DFT results

Task: estimate the r²SCAN+rVV10 result for monoclinic CrPSe4 (space group No. 12).
Answer: mean spins with what they induce (Cr) 3 μB

Task: estimate the r2SCAN meta-GGA result for Ba2Fe2OS2F2 (space group I4/mmm).
Answer: mean spins with what they induce (Fe) 4 μB